First-principles data

Crystal  System  Functional  Remark  Result
gas-phase reaction SnMe3(OMe) → SnMe2(OMe) + Me  -  ωB97M-V//PBE0-D3(BJ)  -  bond dissociation enthalpy at 298 K 288.8 kJ/mol; Gibbs energy of reaction at 298 K and 1 bar 241 kJ/mol; Gibbs energy of reaction at 500 K and 1 bar 207 kJ/mol; Gibbs energy of reaction at 700 K and 1 bar 174 kJ/mol
In-Ga-Zn oxide (amorphous, 1:1:4 metal atomic ratio)  Zn atom (bonded to 5 O; 4.00 Å from the defect) at an O vacancy holding one H (charge -1; as H on metal; the missing O was bonded to 4 Zn; nearest metals Zn at 1.9 Å, Zn at 2.1 Å, Zn at 2.1 Å, Zn at 2.8 Å and Zn at 3.0 Å)  LAK on r2SCAN geometries  such values missed their lab check; a learned potential made the glass; it may ionize in a larger cell; metals trap two of the electrons, and in HSE06 such forms are almost never as stable as charge +1  quadrupole coupling C_Q of ⁶⁷Zn -19.8 MHz
CH3N(CH2)CH2CH(CH3)O/δ-Ni2Si(100) (Ni-terminated, axes b < a < c)  -  optB88-vdW//rev-vdW-DF2  the same calculation in rev-vdW-DF2 missed its lab check  formation energy (against CH4(g), NH3(g), H2O(g) and H2(g)) 3.18 eV
Rh adatom on a free-standing 1H-MoTe2 monolayer with a V_Te2 column vacancy (top and bottom Te of the same column missing)  where the atom settles on the sheet  r2SCAN+rVV10  -  Bader charge of Rh -0.27 e; Hirshfeld moment of Rh 0.79 μB; net spin moment 1 μB; shortest Rh-Mo distance 2.57 Å
reaction Ru(EtCp)2* → Ru(cyclo[C(CHCH3)CHCHCHCH])(EtCp)* + H* on Ru(0001) precovered with 7.5 NH per nm²  1.59 nm² surface supercell  rev-vdW-DF2  -  C-H distance in the transition state (breaking bond) 1.57 Å; magnitude of the transition state's imaginary frequency (rigid slab) 951 cm-1; net Bader charge on the adsorbate in the transition state -0.23 e; zero-point correction to the forward barrier -0.19 eV
gas-phase DEA pathway from SnF2(NH2) to the fragment anion NH2⁻ and its neutral counterpart SnF2  -  PBE0-D3(BJ)//ωB97X-D3(BJ)  not checked against measurements  thermochemical threshold energy at 0 K 0.54 eV
otherwise hydrogen-terminated Si(001) 2x1 surface  reaction CH3* + H* → CH4(g) (recombinative desorption) at the two atoms of one dimer (Si-CH3 and Ge-H), surface cell area 2.36 nm²  HSE06-D3(BJ)//r2SCAN+rVV10  r2SCAN+rVV10 missed its lab check on barriers; a higher saddle may lie on the way; other bonds change too; the surface rearranged as it relaxed  activation barrier 2.57 eV; reverse barrier (from the adsorbed products) 1.17 eV
Si(100)-(2×1), with one H on each dimer atom  ordered monolayer of the alkene C8H7F9 (Si-H* + R-CH=CH2 → Si-CH2CH2R*, R = 1H,1H,2H,2H-perfluorohexyl), 3.38 molecules per nm², 2 per cell  rev-vdW-DF2  -  number of gauche bonds in the tails 0 per cell; mean number of bonds to the surface 1 per molecule; mean bond length from the molecule's C to the surface's Si 1.91 Å
a free-standing (101) film of 8 cation layers cut from polar orthorhombic (Pca21) ZrO2  polar axis c, with 3 HCl taken up on each face per 37 Å² cell  PBEsol on r2SCAN+rVV10 geometries  not checked against measurements; it may have no barrier to the lower form; sensitive to the arrangement of H; only metastable  vacuum level at the polarization's positive face minus that at its negative face -0.33 eV
amorphous HfO2 with 6.7 OH groups/nm²  O atom (bonded to C, and to Hf of the surface) of intact adsorbed tBuCOOH, coverage 0.84 × 10¹⁴ cm⁻²  HSE06 ΔSCF on r2SCAN+rVV10 geometries  its lab check passed, but had no case like this; one small patch, and a learned potential made the glass; at best metastable, as a reacted form is lower  core-level O 1s binding energy (from the vacuum level of the adsorbate-free surface, calibrated to one measured line) 537.09 eV; core-level O 1s binding-energy shift (relative to the substrate's own line) 2.74 eV
sapphire (alumina)  Ag_Al, most favourable atomic arrangement for each defect charge  HSE  not checked against measurements  relaxation volume (charge 0) 9.1 Å³
amorphous InGaZnO4 of low density (4.75 g/cm³)  Ga atom (bonded to 4 O at 1.81 to 1.91 Å) (the lower in coupling of 2 such), defect-free, quenched sample 2  r²SCAN  such values missed their lab check; a learned potential made the glass  quadrupole coupling C_Q of ⁷¹Ga -13.7 MHz; field-gradient asymmetry η 0.82
BHF2(a) → BF2(a) + H(a) on the Mo(321) facet  -  optB88-vdW//rev-vdW-DF2  the same calculation in rev-vdW-DF2 missed its lab check  activation barrier from the adsorbed reactant 0.21 eV; energy of the transition state relative to the gas-phase reactant -0.94 eV
amorphous GaZnO_x (Ga/Zn = 1/5)  O atom (bonded to 4 Zn at 1.91 to 2.10 Å), defect-free, melt-quenched sample 1  LAK on r2SCAN geometries  such values missed their lab check; a learned potential made the glass  quadrupole coupling C_Q of ¹⁷O 2.68 MHz
amorphous InZnO_x (In/Zn = 1/5)  O atom (bonded to 4 Zn; 2.70 Å from the defect) at interstitial H (charge +1; as a hydroxyl; nearest metals Zn at 2.4 Å, Zn at 2.5 Å, Zn at 2.6 Å, Zn at 2.6 Å and Zn at 2.7 Å)  r²SCAN  not checked against measurements; a learned potential made the glass; includes a lasting rearrangement of the glass; without the cell's charged background, about 0.2 eV higher per unit of positive charge; with the core hole its sign may differ  initial-state O 1s binding-energy shift (relative to its element's mean in the defect-free film) -0.47 eV; initial-state O 1s binding-energy shift (relative to the same atom without the defect) 0.16 eV
SF2⁻ + F dissociation channel of isolated SF3⁻  -  ωB97M-V//ωB97X-D3(BJ)  not checked against measurements  dissociation energy at 0 K 3.97 eV